| formula | case | method | remark | apparent reaction barrier measured from the isolated neutral site and gaseous NH<sub>3</sub> [eV] |
|---|---|---|---|---|
| regular Si-N bond close to the interface between nitrided SiO<sub>2</sub> and polar-face 4H-SiC | 0.3 Å into the amorphous SiO2 from interface 1, the Si face, (0001), of 4H-SiC against nitrided SiO2, total charge 0, reaction: Si-N + NH3 → Si-NH2 + H-N | HSE06 | one path at one site in one model; more than one step, with one saddle converged; not checked against measurements | 3.35 |